DFT results

- CuAl intermetallic (C2/m), hop of a host Cu atom into an adjacent Cu vacancy, migration path of length 2.63 Å and fractional vector [-0.15, 0, -0.47], initial site Cu 4i with closest neighbor Al at 2.38 Å, final site Cu 4i with closest neighbor Al at 2.49 Å, unit cell angle β of 125°: LAK + a wind-force scattering model (remark: the same calculation in r2SCAN missed its lab check) electron-wind coefficient K = Z*_wind ρ for current along the jump (negative for a push along the electron flow) -84 μΩ-cm
- La,F-codoped polar orthorhombic HfO2 (Pca2₁) with La on 6.25% of cation sites and F on 3.12% of anion sites, zero stress, single Hf30La2O62F2 SQS, single domain, axis 1 ∥ long axis, axis 3 ∥ P (fluorite reference): r2SCAN+rVV10 (remark: not checked against measurements) elastic tensor component C44 91 GPa, elastic tensor component C55 86 GPa, elastic tensor component C66 124 GPa
- the gas-phase reaction Pb(OiPr)2 → PbH(OiPr) + Me2CO: CCSD(T)//PBE0-D3(BJ) (remark: not checked against measurements; the saddle lies below the separated products) single-step barrier height in enthalpy at 298 K 101.1 kJ mol⁻¹
- amorphous Al2O3 with 7.2 OH per 100 Å² of surface, reaction O-H* + HfCpCl3 → O-HfCl3* + CpH (HfCpCl3 = trichloro(cyclopentadienyl)hafnium), 1.11 nm² of surface per supercell: r2SCAN+rVV10 (remark: this method missed its lab check on barriers; a higher saddle may lie on the way; includes a surface proton's move; one patch of a glass that a learned potential made; other bonds change too; the slab has a lower form) reaction barrier from the adsorbed state 1.16 eV
- step c-[CH(O)CHCH2CH2CHCH](ad) → chd(ad) + O(ad) on the (211) facet of Rh, chd: 1,3-cyclohexadiene: harmonic transition-state theory on RPBE//rev-vdW-DF2 lg(k_fwd/s⁻¹) at 200 °C 7.3, lg(k_fwd/s⁻¹) at 300 °C 8.3, lg(k_fwd/s⁻¹) at 400 °C 9.0, log10 of the reverse rate constant in s⁻¹ at 300 °C, per site at unit coverages -6.8
- Be-doped rock-salt MgO (2 Be replacing Mg in 16 formula units), one quasi-random cell, (111) film at 0% biaxial strain, space group Cm, pseudocubic axes a ≤ b ≤ c, single domain at 0 K and fixed strain: DFT (PBEsol) (remark: the same calculation in r2SCAN+rVV10 missed its lab check; r2SCAN+rVV10 misses the rise in permittivity seen in real (Be,Mg)O films) lowest principal value of the static dielectric constant κ 9.72, intermediate principal static relative permittivity 10.4, largest eigenvalue of the static dielectric tensor 10.9
- Pca2₁ ZrO2 with In on 3.12% and Nb on 3.12% of the cation sites, zero stress, single Zr30InNbO64 SQS, single domain, axis 1 ∥ long axis, axis 3 ∥ P (fluorite reference): DFT-LDA (remark: not checked against measurements) piezoelectric stress constant e33 -1.78 C/m², piezoelectric stress constant e31 -1.38 C/m², piezoelectric stress constant e32 -1.73 C/m², piezoelectric stress constant e15 -0.20 C/m², piezoelectric stress constant e24 0.78 C/m²
- a 2-atom Ir cluster on bare β-Si3N4(0001), lowest form found, unreacted with the surface: DFT (PBEsol) (remark: the same calculation in r2SCAN+rVV10 missed its lab check; the surface is metastable, as it has a lower form) per-atom dissociation energy of the supported cluster into isolated adatoms 0.33 eV, E_(N−1) + E_1 − E_N (adsorbed clusters and isolated adatom) 0.65 eV, energy per atom above the bulk-metal reference 1.19 eV, binding energy per atom relative to free atoms (positive = bound) 7.19 eV
- lanthanum substituting for zinc at the 180-degree domain wall on (21-30) in wurtzite ZnO, an IDB* broken by a kink at every 2.5 cells, which steps forward by shifting these kinks along, carrying one defect of charge +1 on every 89 Å² of wall: LDA on r2SCAN+rVV10 geometries (remark: not checked against measurements; uncorrected for its images' field, which can attract the wall) energy barrier for the DW to step through the point defect, easy direction of motion 0.259 eV, activation energy of the single wall step that crosses the defect, taken in the harder direction 0.268 eV, largest overall uphill energy for the domain wall to get past the defect, easier of the two directions 0.645 eV, E_a for domain-wall motion past the defect (overall, hard direction) 0.681 eV
- (100) surface of β-ZrF4, reaction Zr(CH3)* + F* + Al(CH3)3(g) → Zr(CH3)2* + AlF(CH3)2(g) at a top Zr atom (originally bonded to 6 F), periodic surface cell, 1.54 nm² in area: rev-vdW-DF2//r2SCAN+rVV10 (remark: not checked against measurements) reaction energy of ligand uptake 0.44 eV
- hydroxylated wurtzite ZnO(0001) with 5.6×10¹⁴ cm⁻² bridging OH groups, reaction O-H* + ZnMe2 → O-ZnMe* + CH4 (first ligand exchange), slab model with a 1.08 nm² lateral cell: rev-vdW-DF2//r2SCAN+rVV10 (remark: not checked against measurements; the polar slab has an unscreened field) adsorption energy before reaction, E(adsorbed) − E(separated) -0.72 eV, overall reaction energy, from separated reactants to separated products -1.19 eV, reaction energy from separated reactants to adsorbed products, before desorption -1.36 eV, ΔE_des of the gaseous product 0.17 eV
- bare Mo(110) surface, ordered monolayer of the thiol C12H10S (R-SH → RS* + ½ H2, R = biphenyl-4-yl), 3.58 molecules/nm², 1 per cell: rev-vdW-DF2 (remark: not checked against measurements) monolayer formation energy per molecule from the uncoated substrate and the vapor (negative values favorable) -3.22 eV, area-normalised energy of reaction between the uncoated substrate and the vapour (negative when exothermic) -11.5 eV/nm², WF of the uncoated surface 4.86 eV
- Si dangling bond (backed by two N and one O) with B in place of the Si near the interface of Si4O5N2 on Si(001), 1.9 Å into the a-Si4O5N2 from interface 1: HSE06 hybrid DFT (remark: one site in one model; not checked against measurements) passivation reaction energy (negative if exothermic) exchanging atoms with α-rhombohedral B and Si (Fermi level at mid-gap of Si) -0.15 eV
- monoclinic HfO2 (P21/c), Sn on Hf's site next to a vacancy of O, in its lowest form at each charge: HSE06 hybrid DFT (remark: not checked against measurements) change in defect formation energy at -1.5% volumetric strain under hydrostatic deformation, charge state 0 -27 meV, change in defect formation energy at +1.5% volumetric strain under hydrostatic deformation, charge state 0 -20 meV, strain-induced shift in formation energy under +2% in-plane biaxial strain on (001), charge state q = 0 -102 meV, strain-induced shift in formation energy for charge state q = 0, uniaxial stress along [100], ε = -1% -37 meV, strain-induced shift in formation energy for charge state q = 0, uniaxial stress along [100], ε = +1% 28 meV
- (2×2)-O/Ru(0001) (0.25 ML, hcp hollow), S atom (bonded to H and C, and to Ru of the surface; donating an H bond to O) of intact adsorbed PhSH, areal coverage of 0.99 per square nanometer: r2SCAN ΔSCF on r2SCAN+rVV10 geometries (remark: not checked against measurements; at best metastable, as a reacted form is lower) core-level S 2p3/2 binding-energy shift (relative to S bonded to H and C in gaseous PhSH, after adding the adsorbate-free surface's work function) -0.66 eV, initial-state part of the S 2p3/2 shift (relative to S bonded to H and C in gaseous PhSH, after adding the adsorbate-free surface's work function) 1.95 eV, final-state (screening) part of the S 2p3/2 shift (relative to S bonded to H and C in gaseous PhSH, after adding the adsorbate-free surface's work function) -2.61 eV
- CuO (P42/mmc): optB88-vdW//rev-vdW-DF2 (remark: not checked against measurements; open d shells are described poorly without a U) Δ_fH at T = 298 K, harmonic, referenced to Cu(s) + O2(g) at p(O2) = 1 bar -0.748 eV atom⁻¹